| formula | symmetry | case | method | remark | highest zone-center phonon frequency [cm-1] |
|---|---|---|---|---|---|
| TiNbMo₂N₄ | P3̄m1 | - | MACE-MPA-0 (machine-learned potential) | without LO-TO splitting | 550 |
| Mg₂GeTe₄ | I4̄2m | - | SevenNet-l3i5+D3(BJ) (machine-learned potential) | doubtful: it relaxed to a cell whose proportions differ from the given one's by over 8%; without LO-TO splitting | 246 |
| Pb₂Sn₂SSe₃ | P4mm | - | r2SCAN meta-GGA | without LO-TO splitting | 195 |
| Cd₃NbAu₄ | P4/mmm | - | HISS | without LO-TO splitting | 188 |
| C₂₈H₂₀N₂O₄ | C2/c | under an applied pressure of 1.5 GPa | rVV10 | without LO-TO splitting | 3200 |
| Ag₂P₂S₇ | C2/m | - | MACE-MPA-0 (machine-learned potential) | without LO-TO splitting | 436 |
| CoPtSi₂ | Pmc2₁ | - | HISS | without LO-TO splitting | 476 |
| KHS | Pmc2₁ | - | DFT (PBEsol) | without LO-TO splitting | 2584 |
| Zr2Ti3Cr | R-3m | - | PET-OMat-S (machine-learned potential) | without LO-TO splitting | 257 |
| Nb₅In₁₁ | P4mm | - | MACE-MPA-0 (machine-learned potential) | without LO-TO splitting | 173 |
| Fe3SnSe2 | P63/mmc | - | rVV10 | without LO-TO splitting | 297 |
| GaB₃N₃As | P3m1 | - | SevenNet-l3i5 (machine-learned potential) | without LO-TO splitting | 1128 |
| Ti3FeRh2 | P4/mmm | - | PET-OMat-S (machine-learned potential) | without LO-TO splitting | 287 |
| PaRu2In | Fm-3m | -1.6% biaxial strain in the (001) plane | DFT (PBEsol) | without LO-TO splitting | 168 |
| TaIrCo4 | F-43m | - | DFT-LDA | doubtful; without LO-TO splitting | 409 |
| Al₅B₂P₂As₅ | R3m | - | MACE-MPA-0 (machine-learned potential) | without LO-TO splitting | 497 |
| Ni₃Pd | Imm2 | - | EAM (force field) | without LO-TO splitting | 290 |
| LaCeCu₂Ge₂ | P6̄m2 | - | MACE-MPA-0 (machine-learned potential) | without LO-TO splitting | 198 |
| BaNi₂Ga | P6₃/mmc | - | DFT (PBEsol) | without LO-TO splitting | 256 |
| C₄H₁₂F₄O₂Se₂Sn₂ | P1̄ | under an applied pressure of 1 GPa | PET-OMat-S+D3(BJ) (machine-learned potential) | without LO-TO splitting | 3108 |
| Ti₇InN₂ | Fm3̄m | - | HSE06 hybrid DFT | without LO-TO splitting | 614 |
| SrGeCl₆ | R3̄m | - | PET-MAD-S 1.6 (machine-learned potential) | without LO-TO splitting | 317 |
| Sr4CuAuSb2 | P4/mmm | - | optB88-vdW | without LO-TO splitting | 149 |
| Cs₂Cd₂AsBi | P4mm | - | DFT-LDA | without LO-TO splitting | 161 |
| Cs₄CdZnSi₂ | C2/m | - | MACE-MPA-0 (machine-learned potential) | without LO-TO splitting | 301 |
| alpha-KrF₂ | - | under an applied pressure of 1 GPa | SevenNet-l3i5+D3(BJ) (machine-learned potential) | without LO-TO splitting | 479 |
| Zr₃PtNiAgAl₃ | P6̄ | - | DFT (PBEsol) | without LO-TO splitting | 334 |
| ScAsTe | P4/nmm | - | PET-OMAD-S (machine-learned potential) | without LO-TO splitting | 226 |
| C₁₂H₄I₄O₂S₄ | P1̄ | - | r2SCAN+rVV10 | without LO-TO splitting | 3216 |
| TiAg2Al4 | R-3m | - | MACE-MPA-0 (machine-learned potential) | without LO-TO splitting | 284 |
| Rb2TlScCl6 | P4/mmm | - | PET-OMAD-S (machine-learned potential) | without LO-TO splitting | 370 |
| SnSi₃CGe₃ | P3m1 | - | PET-OMAD-S (machine-learned potential) | without LO-TO splitting | 701 |